Q: What does HISS give for trigonal Rh4NiCu5 [P3m1] (biaxially strained by +1% in the (0001) plane, cell otherwise fixed)?
A: The net magnetization is 0.5 μ_B/atom.

Task: estimate the LDA result for tetragonal FeRh4AuGa2 [P4/mmm] (+3% biaxial strain parallel to (001)).
Answer: net magnetization 0.5 μ_B/atom

Q: What does LAK give for monoclinic Sc2FeC2 [C2/m]?
A: The net magnetization is 0.4 μ_B/atom.

Q: What does PBEsol give for hexagonal NbMnGa [P63/mmc]?
A: The net magnetization is 0.7 μ_B/atom.